Computed values

## Σ27 (552)[1-10] symmetric tilt grain boundary in bcc Ta
DFT (r2SCAN) results
remark: may depend on the cell's size
shortest Ta-Ta distance: 2.62 Å